Simulation summary

At the ωB97M-V//ωB97X-D3(BJ) level, the ligand-exchange pathway from TaF5 + In(CH3)3 to Ta(CH3)F4 + In(CH3)2F in the gas phase (remark: not checked against measurements) shows an enthalpy of the singlet transition state for step 2 of 2 relative to the separated reactants at 298 K of -61.4 kJ mol⁻¹.
According to r2SCAN-D4//ωB97X-D3(BJ), the gas-phase ligand exchange Ir(acac)(cod) + Al(CH3)2Cl → Ir(cod)Cl + Al(acac)(CH3)2 (acac: acetylacetonate, cod: 1,5-cyclooctadiene) (remark: not checked against measurements; one step's saddle wasn't found in DFT) has an enthalpy of the singlet transition state for step 2 of 2 relative to the separated reactants at 298 K of -82.0 kJ mol⁻¹.
At the PBE0-D3(BJ)//ωB97X-D3(BJ) level, the gas-phase protolysis Pt(MeCp)(CH3)3 + HBr → Pt(MeCp)(CH3)2Br + CH4 (remark: the same calculation in ωB97M-V missed its lab check on activation energies) shows an enthalpy of the singlet transition state for step 2 of 2 relative to the separated reactants at 298 K of 78.8 kJ mol⁻¹.
At the ωB97M-V//ωB97X-D3(BJ) level, the gas-phase ligand exchange MoHCp(CO)3 + AlCl3 → MoHCl(CO)3 + AlCpCl2 (remark: not checked against measurements) shows an enthalpy of the singlet transition state for step 1 of 2 relative to the separated reactants at 298 K of 69.8 kJ mol⁻¹.
According to PW6B95-D3(BJ)//ωB97X-D3(BJ), the gas-phase protolysis Ru(CH2CHCH2)2(cod) + HI → Ru(CH2CHCH2)(cod)I + CH3CHCH2 (cod: 1,5-cyclooctadiene) (remark: the same calculation in ωB97M-V missed its lab check on activation energies) has an enthalpy of the singlet transition state for step 2 of 2 relative to the separated reactants at 298 K of 19.2 kJ mol⁻¹.
According to r2SCAN-D4//ωB97X-D3(BJ) (ωB97X-V for some structures), the gas-phase ligand exchange W(CH3)F5 + Al(CH3)3 → W(CH3)2F4 + Al(CH3)2F (remark: not checked against measurements) has an enthalpy of the singlet transition state for step 2 of 2 relative to the separated reactants at 298 K of -84.3 kJ mol⁻¹.
At the PBE0-D3(BJ)//ωB97X-D3(BJ) level, the gas-phase ligand exchange NbI5 + TiCl4 → NbClI4 + TiCl3I (remark: not checked against measurements) shows an enthalpy of the singlet transition state for step 2 of 2 relative to the separated reactants at 298 K of -11.9 kJ mol⁻¹.
At the ωB97M-V//ωB97X-D3(BJ) level, the gas-phase ligand exchange Pt(acac)2 + Al(CH3)2Cl → Pt(acac)Cl + Al(acac)(CH3)2 (acac: acetylacetonate) (remark: not checked against measurements) shows an enthalpy of the singlet transition state for step 2 of 2 relative to the separated reactants at 298 K of -88.4 kJ mol⁻¹.
According to PBE0-D3(BJ)//ωB97X-D3(BJ), the gas-phase ligand exchange MoH(O)2Br + AlH3 → MoH2(O)2 + AlH2Br (remark: not checked against measurements) has an enthalpy of the singlet transition state for step 1 of 2 relative to the separated reactants at 298 K of -99.8 kJ mol⁻¹.
At the CCSD(T)//ωB97X-D3(BJ) level, the insertion MoO2Cl2(g) + GeH2(g) → MoO2(GeH2Cl)Cl(g) (remark: the same calculation in ωB97M-V missed its lab check on activation energies; its basis overbinds saddles with such heavy atoms, so the barrier is probably too low) shows an enthalpy of the singlet transition state for step 2 of 2 relative to the separated reactants at 298 K of -132.7 kJ mol⁻¹.
According to ωB97M-V//ωB97X-D3(BJ), the insertion SiH3N(CH3)2(g) + GeH2(g) → CH3N(CH3)SiH2GeH3(g) (remark: this method missed its lab check on activation energies; part of the path wasn't followed, so the barrier may be higher) has a singlet TS enthalpy at 298 K with respect to the isolated reactants of -52.2 kJ mol⁻¹.
At the PW6B95-D3(BJ)//ωB97X-D3(BJ) level, the gas-phase ligand exchange TiCpCl3 + Al(CH3)3 → Ti(CH3)Cl3 + Al(CH3)2Cp (remark: not checked against measurements; a lower saddle may exist) shows an enthalpy of the singlet transition state for step 1 of 2 relative to the separated reactants at 298 K of 132.8 kJ mol⁻¹.
According to ωB97M-V//ωB97X-D3(BJ), the ligand-exchange pathway from PtF6 + In(CH3)3 to Pt(CH3)F5 + In(CH3)2F in the gas phase (remark: not checked against measurements; one step's saddle wasn't found in DFT; strong spin-orbit coupling is left out) has a relative enthalpy of the triplet transition state for step 2 of 2 at 298 K (separated reactants = 0) of -378.1 kJ mol⁻¹.
At the ωB97M-V//ωB97X-D3(BJ) level, the gas-phase oxygen transfer Cu(acac) + N2O → CuO(acac) + N2 (acac: acetylacetonate) (remark: this method missed its lab check on activation energies; a far lower saddle may exist) shows a relative enthalpy of the triplet transition state for step 1 of 2 at 298 K (separated reactants = 0) of 129.7 kJ mol⁻¹.
According to ωB97M-V//ωB97X-D3(BJ), the gas-phase protolysis Pt(MeCp)(CH3)Cl2 + HCl → Pt(MeCp)Cl3 + CH4 (remark: this method missed its lab check on activation energies) has an enthalpy of the singlet transition state for step 1 of 2 relative to the separated reactants at 298 K of 160.2 kJ mol⁻¹.
At the PBE0-D3(BJ)//ωB97X-D3(BJ) level, the gas-phase protolysis Ta(OH)3Br2 + H2O → Ta(OH)4Br + HBr (remark: the same calculation in ωB97M-V missed its lab check on activation energies) shows an enthalpy of the singlet transition state for step 2 of 2 relative to the separated reactants at 298 K of -24.4 kJ mol⁻¹.
According to PW6B95-D3(BJ)//ωB97X-D3(BJ), the vapor-phase addition of SiH2Cl2 to the tantalum complex Ta((CH3)3CN)(N(CH3)2)3 to form Ta(SiH2ClNC(CH3)3)(N(CH3)2)3Cl (remark: not checked against measurements) has an enthalpy of the singlet transition state for step 1 of 2 relative to the separated reactants at 298 K of -9.9 kJ mol⁻¹.
According to ωB97M-V//ωB97X-D3(BJ), the gas-phase reaction Al(CH3CH(CH3)O)(CH3)2 + Si(OH)3(Si(OH)3) → Al(CH3CH(CH3)O)(Si(OH)3)(CH3) + Si(OH)3(CH3) (second reactant: a molecular model of an oxygen vacancy, which is an Si-Si bond; surface modeled: silica) (remark: not checked against measurements; another of the model's groups binds in the highest saddle, which may lie too low; a lower saddle may exist) has an enthalpy of the singlet transition state for step 2 of 2 relative to the separated reactants at 298 K of -34.9 kJ mol⁻¹.
According to r2SCAN-D4//ωB97X-D3(BJ), the ligand-exchange pathway from WOF4 + BCl3 to WOClF3 + BCl2F in the gas phase (remark: not checked against measurements) has an enthalpy of the singlet transition state for step 2 of 2 relative to the separated reactants at 298 K of 15.2 kJ mol⁻¹.
At the PW6B95-D3(BJ)//ωB97X-D3(BJ) level, the gas-phase ligand exchange Ti(N(CH3)2)3Cp + Zn(C2H5)2 → Ti(N(CH3)2)2(C2H5)Cp + Zn(N(CH3)2)(C2H5) (remark: not checked against measurements; part of the path wasn't followed, so the barrier may be higher) shows a singlet TS enthalpy at 298 K with respect to the isolated reactants of 64.1 kJ mol⁻¹.
According to ωB97M-V//ωB97X-D3(BJ), the gas-phase reaction CoCp(CO)2 + SiF(OSiH3)3 → CoF(CO)2 + Si(OSiH3)3(cyclo[CHCHCHCHCH]) (second reactant: a molecular model of a fluoride; surface modeled: silica) (remark: not checked against measurements; another of the model's groups binds in the highest saddle, which may lie too low) has an enthalpy of the singlet transition state for step 1 of 2 relative to the separated reactants at 298 K of 189.9 kJ mol⁻¹.
According to ωB97M-V//ωB97X-D3(BJ), the gas-phase insertion MoBr4 + SiF2 → Mo(SiBrF2)Br3 (remark: this method missed its lab check on activation energies; a lower saddle may exist) has a relative enthalpy of the triplet transition state for step 2 of 2 at 298 K (separated reactants = 0) of -61.4 kJ mol⁻¹.
At the PBE0-D3(BJ)//ωB97X-D3(BJ) level, the gas-phase ligand exchange Ir(EtCp)(CO)2 + AlCl3 → IrCl(CO)2 + Al(EtCp)Cl2 (remark: not checked against measurements) shows an enthalpy of the singlet transition state for step 1 of 2 relative to the separated reactants at 298 K of 30.4 kJ mol⁻¹.
At the PW6B95-D3(BJ)//ωB97X-D3(BJ) level, the gas-phase ligand exchange Ru(dmpd)2 + AlCl3 → Ru(dmpd)Cl + Al(dmpd)Cl2 (dmpd: 2,4-dimethylpentadienyl) (remark: not checked against measurements) shows an enthalpy of the singlet transition state for step 1 of 2 relative to the separated reactants at 298 K of -33.6 kJ mol⁻¹.
At the PBE0-D3(BJ)//ωB97X-D3(BJ) (ωB97X-V for some structures) level, the ligand-exchange pathway from RuCl2(CO)3 + Al(CH3)3 to Ru(CH3)Cl(CO)3 + Al(CH3)2Cl in the gas phase (remark: not checked against measurements) shows an enthalpy of the singlet transition state for step 2 of 2 relative to the separated reactants at 298 K of -87.2 kJ mol⁻¹.
According to ωB97M-V//ωB97X-D3(BJ) (ωB97X-V for some structures), the gas-phase ligand exchange Mo((CH3)3CN)2(N(CH3)2)2 + AlH3 → MoH((CH3)3CN)2(N(CH3)2) + AlH2(N(CH3)2) (remark: not checked against measurements) has an enthalpy of the singlet transition state for step 2 of 2 relative to the separated reactants at 298 K of -116.0 kJ mol⁻¹.
At the PW6B95-D3(BJ)//ωB97X-D3(BJ) (ωB97X-V for some structures) level, the gas-phase silylation Ni(dmap)2 + SiH2Cl2 → Ni(SiHCl2)(dmap) + Hdmap (Hdmap: 1-dimethylamino-2-propanol, dmap: 1-dimethylamino-2-propoxide) (remark: not checked against measurements) shows a relative enthalpy of the triplet transition state for step 1 of 2 at 298 K (separated reactants = 0) of 41.4 kJ mol⁻¹.
According to ωB97M-V//ωB97X-D3(BJ), the ligand-exchange pathway from PtH(CH3)(CO)2 + SiH4 to PtH2(CO)2 + SiH3CH3 in the gas phase (remark: not checked against measurements; DFT didn't confirm the whole path) has an enthalpy of the singlet transition state for step 1 of 2 relative to the separated reactants at 298 K of 66.0 kJ mol⁻¹.
At the PW6B95-D3(BJ)//ωB97X-D3(BJ) level, the insertion B(CH3)3(g) + GeH2(g) → CH3B(CH3)GeH2CH3(g) (remark: the same calculation in ωB97M-V missed its lab check on activation energies) shows an enthalpy of the singlet transition state for step 2 of 2 relative to the separated reactants at 298 K of -58.2 kJ mol⁻¹.
According to r2SCAN-D4//ωB97X-D3(BJ), the vapor-phase conversion of PtF6 to Pt(N(CH3)2)F5 by ligand exchange with SiH3N(CH3)2 (byproduct SiH3F) (remark: not checked against measurements; one step's saddle wasn't found in DFT; strong spin-orbit coupling is left out) has a relative enthalpy of the triplet transition state for step 2 of 2 at 298 K (separated reactants = 0) of -164.6 kJ mol⁻¹.
According to PW6B95-D3(BJ)//ωB97X-D3(BJ), the gas-phase ligand exchange Rh(Me-amd)(CO)2 + AlCl3 → RhCl(CO)2 + Al(Me-amd)Cl2 (Me-amd: N,N'-dimethylacetamidinate) (remark: not checked against measurements) has an enthalpy of the singlet transition state for step 1 of 2 relative to the separated reactants at 298 K of -147.2 kJ mol⁻¹.
At the ωB97M-V//ωB97X-D3(BJ) level, Ta(CH3)3Cl2 + N2H4 → Ta(NH2NH)(CH3)3Cl + HCl (gas-phase protonolysis) (remark: this method missed its lab check on activation energies; one step's saddle wasn't found in DFT) shows an enthalpy of the singlet transition state for step 2 of 2 relative to the separated reactants at 298 K of -3.2 kJ mol⁻¹.